Computed values

Calculations on cadmium monoxide (CdO) (Fm-3m, no. 225) with r²SCAN+D3(BJ) (remark: doubtful: the gap is so narrow that the bands may be crossed or inverted) yield a calculated band gap of 0.09 eV. Experiment gives CdO (Fm-3m) a band gap of 0.84 eV (rocksalt, 300 K, indirect).